DFT results

[harmonic transition-state theory on rev-vdW-DF2] SiFI2_ad → SiFI_ad + I_ad on TiSi2(021) (C49 phase, Si termination, axes b > c > a) (remark: this method missed its lab check on barriers; no saddle, as the path falls straight to the products): log10 of the forward rate constant in s⁻¹ (200 °C) = 11.7, log10 of the forward rate constant in s⁻¹ (300 °C) = 11.8, log10 of the forward rate constant in s⁻¹ (400 °C) = 11.8, log10 of the backward rate constant in s⁻¹ (300 °C, per site at unit coverages) = 3.9
[harmonic transition-state theory on rev-vdW-DF2] cyclo[C(CH2CH3)(SiI)CHCHCHCH]* → EtCp* + SiI* on Ni/Si-terminated NiSi(111) (remark: this method missed its lab check on barriers): log10 of the forward rate constant in s⁻¹ (200 °C) = 6.3, log10 of the forward rate constant in s⁻¹ (300 °C) = 7.7, log10 of the forward rate constant in s⁻¹ (400 °C) = 8.7, log10 of the backward rate constant in s⁻¹ (300 °C, per site at unit coverages) = -1.6
[harmonic transition-state theory on optB88-vdW//rev-vdW-DF2] Rh(acac)3* → Rh(acac)2* + acac* on Rh(111), acac: acetylacetonate (remark: the same calculation in rev-vdW-DF2 missed its lab check on barriers; only an estimate, as no saddle converged): log10 of the forward rate constant in s⁻¹ (200 °C) = 5.5, log10 of the forward rate constant in s⁻¹ (300 °C) = 6.9, log10 of the forward rate constant in s⁻¹ (400 °C) = 7.9, log10 of the backward rate constant in s⁻¹ (300 °C, per site at unit coverages) = -2.8, log10 of the reaction probability per collision from the gas (300 °C) = 0.0
[harmonic transition-state theory on r2SCAN+rVV10//rev-vdW-DF2] decomposition of surface-bound CH3N to surface-bound CH3 and nitrogen adatom on Ir(111) (remark: the same calculation in rev-vdW-DF2 missed its lab check on barriers): log10 of the forward rate constant in s⁻¹ (200 °C) = -5.0, log10 of the forward rate constant in s⁻¹ (300 °C) = -1.8, log10 of the forward rate constant in s⁻¹ (400 °C) = 0.5, log10 of the backward rate constant in s⁻¹ (300 °C, per site at unit coverages) = -0.8
[harmonic transition-state theory on r2SCAN+rVV10//rev-vdW-DF2] decomposition of surface-bound SiH2Br2 to surface-bound SiHBr2 and hydrogen adatom on Mo(111) (remark: the same calculation in rev-vdW-DF2 missed its lab check on barriers; it probably has a faster way to split; the saddle is mainly another motion than the bond's breaking; further bonds break past the saddle): log10 of the forward rate constant in s⁻¹ (200 °C) = 12.6, log10 of the forward rate constant in s⁻¹ (300 °C) = 12.6, log10 of the forward rate constant in s⁻¹ (400 °C) = 12.6, log10 of the backward rate constant in s⁻¹ (300 °C, per site at unit coverages) = -9.5, log10 of the reaction probability per collision from the gas (300 °C) = 0.0
[harmonic transition-state theory on optB88-vdW//rev-vdW-DF2] elementary step CCCCC* + * → CCC* + C2* on Ru(0001) (remark: the same calculation in rev-vdW-DF2 missed its lab check on barriers; the barrier may be too low, as DFT didn't follow the whole path): log10 of the forward rate constant in s⁻¹ (200 °C) = -0.2, log10 of the forward rate constant in s⁻¹ (300 °C) = 2.1, log10 of the forward rate constant in s⁻¹ (400 °C) = 3.6, log10 of the backward rate constant in s⁻¹ (300 °C, per site at unit coverages) = 1.2
[harmonic transition-state theory on RPBE//rev-vdW-DF2] reaction Al(CH2CHCH2)(N(CH3)2)2* → Al(N(CH3)2)2* + CH2CHCH2* on Al/Ir-terminated IrAl(110): log10 of the forward rate constant in s⁻¹ (200 °C) = 7.4, log10 of the forward rate constant in s⁻¹ (300 °C) = 8.4, log10 of the forward rate constant in s⁻¹ (400 °C) = 9.2, log10 of the backward rate constant in s⁻¹ (300 °C, per site at unit coverages) = 1.3, log10 of the reaction probability per collision from the gas (300 °C) = -1.4
[harmonic transition-state theory on r2SCAN+rVV10//rev-vdW-DF2] bond cleavage in Ta(CH3O)2(NH)* yielding Ta(CH3O)2N* + H* on ε-TaN(10-11) terminated by N atoms (remark: the same calculation in rev-vdW-DF2 missed its lab check on barriers): log10 of the forward rate constant in s⁻¹ (200 °C) = 3.4, log10 of the forward rate constant in s⁻¹ (300 °C) = 5.1, log10 of the forward rate constant in s⁻¹ (400 °C) = 6.3, log10 of the backward rate constant in s⁻¹ (300 °C, per site at unit coverages) = -2.1
[harmonic transition-state theory on RPBE//rev-vdW-DF2] SiH* → H* + Si* step on silicon-terminated Mo3Si(110): log10 of the forward rate constant in s⁻¹ (200 °C) = 9.5, log10 of the forward rate constant in s⁻¹ (300 °C) = 10.1, log10 of the forward rate constant in s⁻¹ (400 °C) = 10.5, log10 of the backward rate constant in s⁻¹ (300 °C, per site at unit coverages) = 11.4
[harmonic transition-state theory on r2SCAN+rVV10//rev-vdW-DF2] reaction Ni(tmeda)(C2H5)Cl* → Ni(tmeda)(C2H4)Cl* + H* on Al/Ni-terminated NiAl(110), tmeda: tetramethylethylenediamine (remark: the same calculation in rev-vdW-DF2 missed its lab check on barriers): log10 of the forward rate constant in s⁻¹ (200 °C) = -0.5, log10 of the forward rate constant in s⁻¹ (300 °C) = 1.7, log10 of the forward rate constant in s⁻¹ (400 °C) = 3.3
[harmonic transition-state theory on r2SCAN+rVV10//rev-vdW-DF2] decomposition of surface-bound CH3CH(CH3)N to surface-bound CH3C(CH3)N and hydrogen adatom on Cu(111) (remark: the same calculation in rev-vdW-DF2 missed its lab check on barriers): log10 of the forward rate constant in s⁻¹ (200 °C) = 5.4, log10 of the forward rate constant in s⁻¹ (300 °C) = 6.8, log10 of the forward rate constant in s⁻¹ (400 °C) = 7.8, log10 of the backward rate constant in s⁻¹ (300 °C, per site at unit coverages) = 3.0
[harmonic transition-state theory on optB88-vdW//rev-vdW-DF2] NbI2(ads) → NbI(ads) + I(ads) on Si-terminated NbSi2(10-12) (remark: the same calculation in rev-vdW-DF2 missed its lab check on barriers; the surface itself rearranges): log10 of the forward rate constant in s⁻¹ (200 °C) = 8.8, log10 of the forward rate constant in s⁻¹ (300 °C) = 9.5, log10 of the forward rate constant in s⁻¹ (400 °C) = 10.0
[harmonic transition-state theory on optB88-vdW//rev-vdW-DF2] the reaction IrCp(CO)2* → Ir(cyclo[CCHCHCHCH])(CO)2* + H* on Si-terminated IrSi(011) (axes b < a < c) (remark: the same calculation in rev-vdW-DF2 missed its lab check on barriers): log10 of the forward rate constant in s⁻¹ (200 °C) = 6.4, log10 of the forward rate constant in s⁻¹ (300 °C) = 7.7, log10 of the forward rate constant in s⁻¹ (400 °C) = 8.7, log10 of the backward rate constant in s⁻¹ (300 °C, per site at unit coverages) = 2.9, log10 of the reaction probability per collision from the gas (300 °C) = 0.0
[harmonic transition-state theory on r2SCAN+rVV10//rev-vdW-DF2] decomposition of surface-bound BH2N(CH3)2 to surface-bound BHN(CH3)2 and hydrogen adatom on W(110) (remark: the same calculation in rev-vdW-DF2 missed its lab check on barriers): log10 of the forward rate constant in s⁻¹ (200 °C) = 10.0, log10 of the forward rate constant in s⁻¹ (300 °C) = 10.7, log10 of the forward rate constant in s⁻¹ (400 °C) = 11.2, log10 of the backward rate constant in s⁻¹ (300 °C, per site at unit coverages) = 8.2, log10 of the reaction probability per collision from the gas (300 °C) = 0.0
[harmonic transition-state theory on r2SCAN+rVV10//rev-vdW-DF2] the reaction CH3C(C)(CH2)NH2* → CH3C(CH2)NH2* + C* on Mo/N-terminated β-Mo2N(001) (remark: the same calculation in rev-vdW-DF2 missed its lab check on barriers): log10 of the forward rate constant in s⁻¹ (200 °C) = 5.1, log10 of the forward rate constant in s⁻¹ (300 °C) = 6.6, log10 of the forward rate constant in s⁻¹ (400 °C) = 7.6, log10 of the backward rate constant in s⁻¹ (300 °C, per site at unit coverages) = 0.8
[harmonic transition-state theory on RPBE//rev-vdW-DF2] transfer of the cyclic ligand from Ru(cyclo[CH2CHCHCHCHCH])* to the Al-terminated RuAl(100) surface, leaving a bare Ru adatom (remark: DFT didn't follow the whole path): log10 of the forward rate constant in s⁻¹ (200 °C) = -13.4, log10 of the forward rate constant in s⁻¹ (300 °C) = -9.1, log10 of the forward rate constant in s⁻¹ (400 °C) = -6.1, log10 of the backward rate constant in s⁻¹ (300 °C, per site at unit coverages) = -1.6
[harmonic transition-state theory on rev-vdW-DF2] the reaction AlH2(Cp)* → AlH2* + (Cp)* on Al-terminated θ-CuAl2(001) (remark: this method missed its lab check on barriers): log10 of the forward rate constant in s⁻¹ (200 °C) = 9.4, log10 of the forward rate constant in s⁻¹ (300 °C) = 9.7, log10 of the forward rate constant in s⁻¹ (400 °C) = 9.9, log10 of the backward rate constant in s⁻¹ (300 °C, per site at unit coverages) = 8.1, log10 of the reaction probability per collision from the gas (300 °C) = 0.0
[harmonic transition-state theory on optB88-vdW//rev-vdW-DF2] loss of hydrogen from SiHOCH(CH2N(CH3)2)(CH3)* to form SiOCH(CH2N(CH3)2)(CH3)* and H* on the Si-terminated (111) facet of NiSi2 (remark: the same calculation in rev-vdW-DF2 missed its lab check on barriers): log10 of the forward rate constant in s⁻¹ (200 °C) = 10.7, log10 of the forward rate constant in s⁻¹ (300 °C) = 11.2, log10 of the forward rate constant in s⁻¹ (400 °C) = 11.5, log10 of the backward rate constant in s⁻¹ (300 °C, per site at unit coverages) = 9.8
[harmonic transition-state theory on rev-vdW-DF2] the reaction Si3H8* + F* → SiH3SiH2SiH2* + HF* on Si-terminated MnP-type RhSi(011) (axes b < a < c) (remark: this method missed its lab check on barriers; only an estimate, as no saddle converged): log10 of the forward rate constant in s⁻¹ (200 °C, per site at unit coverages) = -1.3, log10 of the forward rate constant in s⁻¹ (300 °C, per site at unit coverages) = 1.4, log10 of the forward rate constant in s⁻¹ (400 °C, per site at unit coverages) = 3.2, log10 of the backward rate constant in s⁻¹ (300 °C, per site at unit coverages) = 4.1
[harmonic transition-state theory on RPBE//rev-vdW-DF2] elementary step Ni(C2H5)Cl* + * → NiCl* + C2H5* on Ni(111): log10 of the forward rate constant in s⁻¹ (200 °C) = 6.7, log10 of the forward rate constant in s⁻¹ (300 °C) = 7.8, log10 of the forward rate constant in s⁻¹ (400 °C) = 8.5, log10 of the backward rate constant in s⁻¹ (300 °C, per site at unit coverages) = 11.5